- Li$_{2}$NbF$_{6}$ in P$\bar{3}$1m, No. 162, (10$\bar{1}$0) facet, 17.1 Å film: PBEsol DOS within ~0.2 eV of E$_{F}$ 1.540 states/eV per atom
- BaNi2Si in R-3m: MACE-MPA-0 (machine-learned potential) K$_{0}$ 70 GPa
- AgHg$_{2}$AlTe$_{4}$ in I$\bar{4}$2m, No. 121, point defect Ga$_{\mathrm{Hg}}$, 1 in 8: r2SCAN (remark: doubtful) net spin magnetic moment per cell 0.250 μ_B, highest spin magnetic moment among all atomic sites 0.048 μ_B
- MgLaPdSi2 in I-4m2, (100) surface, 8.3 Å film: HSE06 calculated band gap E$_{g}$ 0.00 eV
- Ba$_{4}$Pd$_{8}$As$_{4}$Bi$_{3}$Sb in Amm2, No. 38: PBEsol (remark: doubtful: it relaxed to a cell whose proportions differ from the given one's by over 8%) DOS within ~0.4 eV of E$_{F}$ 0.444 states/eV per atom, energy of mixing ΔE$_{mix}$ (reference states: BaPd$_{2}$AsSb and BaPd$_{2}$AsBi, both in space group I4/mmm) 0.164 meV atom⁻¹
- Mg2SnSiP4 in I-4: MACE-MPA-0 (machine-learned potential) K$_{0}$ 77 GPa
- MgCd$_{4}$S$_{3}$Se$_{2}$ in R3m, No. 160, (11$\bar{2}$0) facet, 4.2 Å film: PBEsol ionization potential (IP) 5.95 eV
- Sn$_{2}$TeS$_{6}$ in P$\bar{3}$1m, No. 162: rVV10 average electron effective mass 0.43 m₀
- MnRh$_{6}$Al$_{5}$ in Cmmm, No. 65, (010) facet, 18.9 Å film: HSE06 DOS within ~0.2 eV of E$_{F}$ 0.170 states/eV per atom, spin polarization ratio near the Fermi energy -2.60 %, highest spin magnetic moment among all atomic sites 4.261 μ_B
- V$_{7}$Pd in I4/mmm, No. 139, point defect Au$_{\mathrm{Pd}}$, 1 in 4: PBEsol DOS within ~0.4 eV of E$_{F}$ 1.034 states/eV per atom
- BaCoAuP in P4/nmm, No. 129, (100) facet, 7.6 Å film: PBEsol DOS within ~0.2 eV of E$_{F}$ 0.501 states/eV per atom, highest spin magnetic moment among all atomic sites 0.000 μ_B
- NbV4W5 in P4/mmm: PBEsol DOS within ~0.2 eV of E$_{F}$ 0.760 states/eV per atom, Voigt–Reuss–Hill shear modulus 73.00 GPa, Hill-averaged Young's modulus 200.3 GPa, C11 394.8 GPa, C12 187.3 GPa, C13 193.5 GPa
- HfZrSn in Pnma, No. 62, (100) facet, 11.7 Å film: r²SCAN+SOC (remark: doubtful: it includes the strain energy of another functional's geometry) surface energy per unit area 1.72 J/m2
- Rb$_{2}$UO$_{4}$ in I4/mmm, No. 139, (100) facet, 8.7 Å film: PET-OMat-S (machine-learned potential) surface energy per unit area 0.48 J/m2
- SrZn$_{2}$ in P6$_{3}$/mmc, No. 194, (10$\bar{1}$0) facet, 10.0 Å film: r2SCAN surface energy per unit area 0.57 J/m2
- SrAuZn$_{3}$ in I4mm, No. 107, (100) facet, 8.5 Å film: vdW-DF3-opt1 calculated band gap E$_{g}$ 0.00 eV
- Nb$_{3}$Mo$_{3}$Al$_{2}$C$_{4}$ in P3m1, No. 156, point defect Va$_{\mathrm{Mo}}^{×}$ (site 1 of 3), 48-atom cell: r2SCAN DOS within ~0.4 eV of E$_{F}$ 0.427 states/eV per atom
- Ti$_{2}$Pt$_{2}$InBi in I$\bar{4}$2d, No. 122: MACE-MPA-0+D3(BJ) (machine-learned potential) (remark: without LO-TO splitting) highest optical phonon frequency at Γ 224 cm⁻¹
- Au3Sn2Sb2 in C2/m, (110) surface, 12.1 Å film: vdW-DF3-opt1 calculated band gap E$_{g}$ 0.00 eV
- Sc4Ru3Pd in P4/mmm: HSE06 DOS within ~0.4 eV of E$_{F}$ 0.398 states/eV per atom
- ordered Rb$_{0.5}$Li$_{0.5}$Cl in Cmcm, No. 63, (100) facet, 10.2 Å film: HLE16 EA 1.60 eV
- HfZrPd2Cu2Al2 in P-4m2, neutral Hf vacancy, 32-atom cell, from the pure elements: HSE06 (remark: doubtful: it includes the strain energy of another functional's geometry) formation enthalpy 1.60 eV
- BeZnS$_{2}$ in Pmn2$_{1}$, No. 31: PET-OMat-S (machine-learned potential) cell volume per atom 17.1 Å3/atom
- CaAs$_{2}$ in Pnma, No. 62, point defect Ge$_{\mathrm{As}}$ (7-fold site), 1 in 16: r2SCAN calculated E$_{LUMO}$ − E$_{HOMO}$ 0.000 eV